DFT results

Within r²SCAN, the Sr-Mg-Ga-Al compound SrMgGa$_2$Al$_2$ (No. 164) is found to have a plasma frequency of 6.02 eV, a Fermi-surface rms average of v$_F$ of 8.33 ×10⁵ m/s, a product of electrical resistivity ρ and carrier mean free path λ of 12.2 ×10⁻¹⁶ Ω m², a minimum plasma frequency of 4.36 eV, a plasma frequency along the direction where it is highest of 6.69 eV and a ρλ product along the best axis of 10.3 ×10⁻¹⁶ Ω m².